Simulation summary

one added water molecule (whole or as two hydroxyls) in amorphous In-Ga-Zn oxide (In:Ga:Zn = 5:1:6), at a site beside a void where it rests at charge 0 as two hydroxyls, with O bonded to In at 2.16 Å, In at 2.23 Å, Zn at 2.42 Å, and O bonded to In at 2.17 Å, Zn at 2.19 Å, In at 2.25 Å, Fermi level at the conduction band minimum, against water vapour
functional: DD-PBE0
remark: a learned potential made the glass; not checked against measurements, and a related check on crystals missed; without dispersion; one site in one model
E_form, charge state 0: -0.78 eV

Al(CH3)2/NiAl(110) (Al/Ni termination, Cp precoverage 2.4 nm⁻²), periodic surface cell of 1.64 square nanometres
functional: r2SCAN+rVV10//rev-vdW-DF2
remark: the same calculation in rev-vdW-DF2 missed its lab check on clean surfaces; the search may have missed a lower arrangement of the layer
energy of formation from Al(s), CH4(g) and H2(g): 0.14 eV

CCC on Al/Rh-terminated RhAl(110)
functional: RPBE//rev-vdW-DF2
remark: the same calculation in rev-vdW-DF2 missed its lab check
formation energy ΔEf with respect to gaseous CH4 and H2: 7.49 eV

interstitial H near the Al2O3/Al0.25Ga0.75N(0001) interface, 5.0 Å into the amorphous Al2O3 from interface 1, the Ga face, (0001), of Al0.25Ga0.75N against Al2O3, bonded to 1 O at charge +1, bonded to 2 Al at charge -1, Fermi level at the VBM of Al0.25Ga0.75N, against H2 molecules
functional: HSE06
remark: one site in one model; not checked against measurements
E_form(q = +1): -2.57 eV